Simulation summary

Within DD-PBE0 + transition-state theory with r2SCAN prefactors, interstitial H in amorphous InGaZnO4 (cooled at 270 K/ps) (168-atom sample no. 6) (remark: a learned potential made the glass; the activation energy is too high, to judge by measurements) is found to have a common logarithm of the defect's effective diffusion coefficient in cm² s⁻¹, 100 °C, E_F = E_C, trapping at charge -1 included of -19.7.